Calculated properties

## gaseous AlMeI2, name: diiodo(methyl)aluminium
binary-encounter-Bethe (BEB) theory on G0W0 levels//ωB97X-D3(BJ) results
remark: not checked against measurements
electron ionization (EI) cross-section peak energy: 56 eV

## polar Pca2₁ phase of ZrO2 with 6.25 cat.% Nd and compensating vacancies on 1.56% of O sites, (001) film, 0% biaxial strain, Zr30Nd2O63 SQS cell, single domain, axis 1 = long axis, axis 3 ∥ P (fluorite reference)
r2SCAN+rVV10 results
remark: not checked against measurements
elastic constant C11: 347 GPa
elastic constant C22: 360 GPa
elastic constant C33: 355 GPa
elastic constant C23: 120 GPa
elastic constant C13: 108 GPa
elastic constant C12: 137 GPa

## Al(CH3)2Cl* → Al(CH3)Cl* + CH3* on Al-terminated Al3Ti(110) with 3.6 N(CH3)2 nm⁻² preadsorbed, slab area 1.4 × 10⁻¹⁴ cm² per cell
harmonic transition-state theory on rev-vdW-DF2 results
remark: this method missed its lab check on clean surfaces' barriers; the layer rearranges into a higher form than its reference, and a lower one may exist; no saddle, as the path falls straight to the products; may be too fast, as any rise to the separated fragments isn't counted
log₁₀ of the reaction probability per gas-surface collision at 300 °C, without blocking by the layer: -3.8

## W (wolfram) (Pm-3n, #223), vacancy-trapped chlorine, energetically most favorable W site
r2SCAN results
remark: not checked against measurements
base-10 logarithm of the number of vacancies per host atom needed to bind half of the chlorine atoms at 100 °C: -76.1
base-10 logarithm of the number of vacancies per host atom needed to bind half of the chlorine atoms at 400 °C: -42.5
base-10 logarithm of the number of vacancies per host atom needed to bind half of the chlorine atoms at 800 °C: -27.0

## low-density a-InGaZnO4 (ρ = 4.75 g/cm³), O atom (neighbours Ga at 1.85 Å (which has 4 O), Ga at 1.88 Å (4 O), In at 2.20 Å (6 O)), sample 6, generated by quenching, no defect introduced, smeared by 1 eV, energy axis anchored to the peak position measured for ZnO
r2SCAN with a full core hole results
remark: such values missed their lab check; a learned potential made the glass
O K-edge XANES onset energy at σ = 0.25 Mb: 532.30 eV
intensity-weighted mean energy of the O K-edge absorption (528–548 eV): 538.44 eV
energy of the 1st of 2 peaks in the oxygen K-edge X-ray absorption spectrum: 535.5 eV
O K-edge absorption peak energy (2nd of 2 peaks): 539.3 eV

## the gas-phase dissociative ionization e⁻ + CoCp(CO)(thf) → Co(CO)(thf)⁺ + Cp + 2 e⁻, thf: tetrahydrofuran
ωB97M-V//ωB97X-D3(BJ) results
remark: not checked against measurements; the double hybrid and the other functionals disagree; a ground state's spin is unsure
thermochemical threshold Eth(0 K): 8.54 eV

## amorphous mixed oxide of indium, gallium and zinc in the atomic proportions 3:1:1, Ga atom (bonded to 4 O at 1.81 to 1.90 Å) (the lower in coupling of 2 such), quenched sample no. 6, free of defects
HSE06 on r2SCAN geometries results
remark: such values missed their lab check; a learned potential made the glass
⁷¹Ga QCC (C_Q): -22.7 MHz

## hafnon (hafnium(IV) silicate), O vacancy next to Hf-site La, charge 0, spin 1/2, about Cs symmetry, nucleus: Hf with 8 O at 2.09 to 2.27 Å, 3.62 Å from the atom with the most spin
r2SCAN on HSE06 geometries results
remark: this charge is never the stable one; the isotropic part lacks core polarization
Hf-177 isotropic HFCC: 25.4 MHz
dipolar ¹⁷⁷Hf hyperfine coupling constant T (A∥ = a_iso + 2T): 2.07 MHz

## gaseous CoCp(CO)(thf), name: carbonyl(cyclopentadienyl)(tetrahydrofuran)cobalt
ωB97M-V without VV10//ωB97X-D3(BJ) results
remark: a ground state's spin is unsure
μ_tot: 5.53 D

## 2×1-reconstructed (100) face of germanium with one hydrogen atom chemisorbed on every dimer atom, gain peak (mostly the C-H stretch of CH2 bonded to C and N; the lower in wavenumber of 2 such) in the infrared difference spectrum (after less before, reacting groups only, field normal to the surface, 20 cm-1 line width) of the step Ge-H* + Hf(NEtMe)4 → Ge-NEtMe* + HfH(NEtMe)3, computational cell 1.3 nm² in area
r2SCAN+rVV10 results
remark: the product may have lower forms
ω_harm: 2886 cm-1

## amorphous mixed oxide of indium, gallium and zinc in the atomic proportions 4:1:1, O atom (bonded to 4 In; to 3 In without the defect; 3.14 Å from the defect) at interstitial H (charge +1; as a hydroxyl; nearest metals Ga at 2.7 Å, In at 2.7 Å, In at 2.8 Å, In at 2.9 Å and In at 3.0 Å)
LAK on r2SCAN geometries results
remark: such values missed their lab check; a learned potential made the glass; includes a lasting rearrangement of the glass
¹⁷O quadrupole coupling constant (C_Q): 2.25 MHz

## a shorted capacitor of polar (Pca21) Hf0.5Zr0.5O2 (001) between HfN(001) electrodes, 8 cation planes thick, ordered alloy, rock-salt HfN strained to fit the film, abrupt single-domain model, polarization counted from cubic fluorite
r2SCAN+rVV10 results
remark: not checked against measurements; the film became distorted at an interface
out-of-plane zero-field polarization of the structure at the film center, relative to cubic fluorite: 45.2 μC cm⁻²
D (mid-film): 42.7 μC cm⁻²
relative change in out-of-plane lattice spacing from bulk to film center at the same in-plane lattice: 0.3 %
mean out-of-plane polar cation–anion displacement δz in the bulk crystal: 0.29 Å

## single Re atom on freestanding 1H-MoTe2 monolayer with an Te divacancy formed by removing the top and bottom Te atoms of one column, at the top of the penetration barrier
r2SCAN+rVV10 results
remark: the path didn't fully converge
normal distance to the central plane of the 2D layer: 0.19 Å
net Bader charge of Re: -0.21 e
Hirshfeld magnetic moment of Re: 0.97 Bohr magnetons
total spin moment M_tot: 1 Bohr magnetons
minimum Re–Mo separation: 2.35 Å
sheet distortion energy (E_dist): 2.40 eV

## amorphous In-Ga-Zn oxide (In:Ga:Zn = 1:2:1), O atom (of a hydroxyl; neighbours Ga at 1.87 Å (which has 4 O), Zn at 2.02 Å (4 O); H at 0.970 Å; 0.97 Å from the defect) at interstitial H (charge +1; as a hydroxyl; nearest metals Ga at 2.5 Å, Zn at 2.5 Å, Zn at 2.6 Å, In at 2.8 Å and Ga at 3.0 Å)
LAK ΔSCF on r2SCAN geometries results
remark: a learned potential made the glass; without the cell's charged background, about 0.2 eV higher per unit of positive charge
ΔEB(O 1s) with respect to the pristine-film O average: 1.70 eV

## reaction NiCp(NO)(g) + Al(CH3)3(g) → NiAl(s) + CpH(g) + CO(g) + 1/2 N2(g) + 2 CH4(g)
optB88-vdW//rev-vdW-DF2 results
remark: this method missed its lab check, putting depositions too far uphill
reaction energy (electronic): -2.88 eV
Gibbs free energy change at 200 °C for gaseous reactants and products each at 1 bar: -4.32 eV
Gibbs free energy change at 300 °C for gaseous reactants and products each at 1 bar: -4.60 eV
Gibbs free energy change at 400 °C for gaseous reactants and products each at 1 bar: -4.88 eV

## Ru(0001) with no preadsorbed species, band of the Ti-Cl stretch of Cl bonded to Ti (one mode per cell) at the reacting site before the step TiCl3* → TiCl2* + Cl* (earlier: TiCl4 dissociates at its bond to Cl), computational cell 1.0 nm² in area
rev-vdW-DF2 results
remark: not checked against measurements
infrared band strength per cell for out-of-plane polarisation: 28 km/mol

## cubic yttrium sesquioxide, Y-site Si next to Y-site Al, charge 0, spin 1/2, on the Y site with 6 O at a mean 2.28 Å and the Y site with 6 O at a mean 2.28 Å, about C1 symmetry, nucleus: Y with 6 O at 2.22 to 2.79 Å, 3.91 Å from the atom with the most spin
DD-PBE0 on HSE06 geometries results
remark: this charge is never the stable one
Voronoi spin population of the atom: 0.215 electrons

## WS2 (tungsten(IV) sulfide), sulfur recoil atom, 2H polytype, coordination 3 to W, 168-atom box at 0 K, r2SCAN+rVV10-relaxed lattice, recoil direction about 3° from [11-20], 47° away from a neighbour bond, impact parameter 0.2 Å relative to the S atom 3.2 Å ahead, single 24.8 eV recoil trajectory
r2SCAN molecular dynamics results
ΔE_pot at 39.26 fs (relative to the pristine crystal): 13.81 eV
ΔE_pot at 58.48 fs (relative to the pristine crystal): 18.83 eV
ΔE_pot at 89.48 fs (relative to the pristine crystal): 20.08 eV
ΔE_pot at 131.27 fs (relative to the pristine crystal): 17.47 eV
ΔE_pot at 198.7 fs (relative to the pristine crystal): 16.08 eV
ΔE_pot at 294.83 fs (relative to the pristine crystal): 15.45 eV

## intermediate in the aqueous cleavage of the Si-Si bond of SiHF-Si on an edge of a ten-atom cage cut from silicon and capped with H, as on a (100) face (a cluster model of silicon) by HF with H3O⁺, 3 further explicit waters, etchant at 1 mol/L, its parts already together, associative path; at this point: adduct
ωB97M-V/SMD//B3LYP-D4 results
WBI of the Si–Si bond to the leaving group: 0.95
IAO-derived charge of the silicon center: 0.78 e
IAO charge on the leaving Si: 0.00 e

## hydroxylated α-cristobalite SiO2(101) (single silanols, 4.9 OH/nm²), band of the antisymmetric Sn-N stretch of N bonded to two C and Sn (mixed with the skeletal bend at N bonded to two C and Sn; 2 modes per cell) at the reacting site after the step O-SiMe3* + Sn(NMe2)4 → O-Sn(NMe2)3* + SiMe3(NMe2) (earlier: SiMe3(NMe2) binds at O-H and loses NMe2 as HNMe2), computational cell 1.6 nm² in area
r2SCAN+rVV10 results
remark: such values missed their lab check in r2SCAN+rVV10; the product may have lower forms
harmonic frequency ω of the band's lowest-frequency mode: 524 cm-1
ν̃_harm of the band's highest-wavenumber component: 534 cm-1
harmonic infrared absorption frequency for surface-normal polarisation: 533 cm-1
harmonic frequency for in-plane polarization: 528 cm-1

## the aqueous cleavage of the Ge-O bond of Ge(OH)3-OGe(OH)3 (a cluster model of GeO2) by H3PO4, 1 further explicit water, etchant at 1 mol/L, associative path
ωB97M-V/SMD//B3LYP-D4 results
remark: this method missed its lab check; in ωB97M-V/SMD it lies below a neighboring minimum, so is no barrier from that side
Gibbs free energy change from the isolated reactants to the second transition state (hydrogen transfer) at 25 °C: 11.6 kJ mol⁻¹
ΔG‡ of TS4 (Ge–O bond scission) measured from the separated reactants at 25 °C: 22.0 kJ mol⁻¹

## CH3O adsorbed on the (111) surface of rhodium precovered with 1.3 hfac per nm², 1.57 nm² cell, hfac: hexafluoroacetylacetonate
r2SCAN+rVV10//rev-vdW-DF2 results
remark: the same calculation in rev-vdW-DF2 missed its lab check on clean surfaces; the slab's lower magnetic state isn't used
ΔEf (vs. CH4(g), H2O(g), H2(g)): 0.64 eV

## 4H-carborundum (P63mc, #186), Si-site Sc next to C-site O, hk configuration, C(h) and Si(k) sites, total magnetic moment 0 μ_B for q = +1 and 1 μ_B for q = 0
HISS results
remark: such values missed their lab check
reorganization energy in charge state +1, from the optimized geometry of charge state 0: 1.24 eV
S (q = +1, from the q = 0 geometry): 26
ħΩ (charge +1, +1/0 configuration coordinate): 45 meV
ħΩ (charge 0, +1/0 configuration coordinate): 41 meV
emission linewidth at 0 K for hole capture by the 0 charge state: 0.45 eV

## Re_Mo+O_Se complex, two substituents on neighbouring sites, in isolated free-standing monolayer 2H-MoSe2
r2SCAN+rVV10 results
remark: such values missed their lab check
(0/+) defect level above the top of the valence band: 0.96 eV
(0/+) defect level below the bottom of the conduction band: 0.62 eV
CTL (+1/0) w.r.t. vacuum: -4.62 eV
(−/0) defect level above the top of the valence band: 1.77 eV
(−/0) defect level below the bottom of the conduction band: -0.20 eV
CTL (0/-1) w.r.t. vacuum: -3.81 eV